Calculated properties

Mn on Cu's site in chalcopyrite CuGaSe2 (space group I-42d) was studied in r2SCAN with HSE06 band edges (remark: further charges may be stable), where its number of unpaired electrons per defect of charge +1 equals 5.
C on N's site in ZnAlON (space group Pmc21) was studied in r2SCAN with HSE06 band edges, where its number of unpaired electrons per defect of charge +1 equals 2, its number of unpaired electrons per defect of charge 0 equals 1 and its number of unpaired electrons per defect of charge -1 equals 0.00.
Within r2SCAN with HSE06 band edges, Al(Si) in scheelite-type zirconium orthosilicate is found to have a number of unpaired electrons per defect of charge +1 of 0.00, a number of unpaired electrons per defect of charge 0 of 1 and a number of unpaired electrons per defect of charge -1 of 0.00.
Within r2SCAN with HSE06 band edges, v(Sb) in half-Heusler yttrium platinum antimonide (remark: further charges may be stable) is found to have a number of unpaired electrons per defect of charge +1 of 0.00, a number of unpaired electrons per defect of charge 0 of 1 and a number of unpaired electrons per defect of charge -1 of 2.
Within r2SCAN with HSE06 band edges, Al on Hf's site in Ca2Al2Hf2O9 (space group Pbcn) is found to have a number of unpaired electrons per defect of charge +2 of 1, a number of unpaired electrons per defect of charge +1 of 0.00, a number of unpaired electrons per defect of charge 0 of 1 and a number of unpaired electrons per defect of charge -1 of 0.00.
V(O) in calcium metagermanate perovskite (space group Pnma, no. 62) (site 8d at 0.21 0.54 0.71) was studied in r2SCAN with HSE06 band edges, where its number of unpaired electrons per defect of charge +2 equals 0.00, its number of unpaired electrons per defect of charge +1 equals 1 and its number of unpaired electrons per defect of charge 0 equals 0.00.
Wᵢ in diamond cubic silicon was studied in r2SCAN with HSE06 band edges, where its number of unpaired electrons per defect of charge +1 equals 1 and its number of unpaired electrons per defect of charge 0 equals 0.00.
Moᵢ in trigonal yttrium oxyfluoride was studied in r2SCAN with HSE06 band edges (remark: further charges may be stable), where its number of unpaired electrons per defect of charge +6 equals 0.00, its number of unpaired electrons per defect of charge +5 equals 1, its number of unpaired electrons per defect of charge +4 equals 2, its number of unpaired electrons per defect of charge +3 equals 1, its number of unpaired electrons per defect of charge +2 equals 0.00 and its number of unpaired electrons per defect of charge +1 equals 1.
Within r2SCAN with HSE06 band edges, interstitial H in Ba2Nb2O7 (space group Cmc21) is found to have a number of unpaired electrons per defect of charge +1 of 0.00, a number of unpaired electrons per defect of charge 0 of 1 and a number of unpaired electrons per defect of charge -1 of 0.00.
Within r2SCAN with HSE06 band edges, v(Bi) in orthorhombic bismuth metasilicate (space group Cmc2₁, no. 36) (remark: further charges may be stable) is found to have a number of unpaired electrons per defect of charge +3 of 0.00, a number of unpaired electrons per defect of charge +2 of 1, a number of unpaired electrons per defect of charge +1 of 2 and a number of unpaired electrons per defect of charge -3 of 0.00.
Within r2SCAN with HSE06 band edges, v(W) in orthorhombic Mg₃WN₄ (space group Pmn2₁, no. 31) (remark: further charges may be stable) is found to have a number of unpaired electrons per defect of charge +3 of 1, a number of unpaired electrons per defect of charge +2 of 0.00, a number of unpaired electrons per defect of charge +1 of 1, a number of unpaired electrons per defect of charge 0 of 0.00, a number of unpaired electrons per defect of charge -1 of 1 and a number of unpaired electrons per defect of charge -2 of 0.00.
Mo vacancy in YMoB4 (space group Pbam) was studied in r2SCAN with HSE06 band edges (remark: further charges may be stable), where its number of unpaired electrons per defect of charge -1 equals 1.
Within r2SCAN with HSE06 band edges, F(S) in tetragonal AgGaSiS₄ (space group I4̄, no. 82) is found to have a number of unpaired electrons per defect of charge +1 of 0.00, a number of unpaired electrons per defect of charge 0 of 1 and a number of unpaired electrons per defect of charge -1 of 0.00.
Within r2SCAN with HSE06 band edges, Ni(Ta) in tetragonal KNaSmTaO₅ (space group P4/nmm, no. 129) (remark: further charges may be stable) is found to have a number of unpaired electrons per defect of charge 0 of 3, a number of unpaired electrons per defect of charge -2 of 1 and a number of unpaired electrons per defect of charge -3 of 2.
N on O's site in Ba2DySbO6 (space group Fm-3m) was studied in r2SCAN with HSE06 band edges, where its number of unpaired electrons per defect of charge +1 equals 2, its number of unpaired electrons per defect of charge 0 equals 1 and its number of unpaired electrons per defect of charge -1 equals 0.00.
Within r2SCAN+rVV10 with HSE06 band edges, Zn(Te) in tetragonal Zn₃BeTe₄ (space group I4̄2m, no. 121) is found to have a number of unpaired electrons per defect of charge +2 of 0.00, a number of unpaired electrons per defect of charge +1 of 1, a number of unpaired electrons per defect of charge 0 of 0.00, a number of unpaired electrons per defect of charge -1 of 1 and a number of unpaired electrons per defect of charge -2 of 0.00.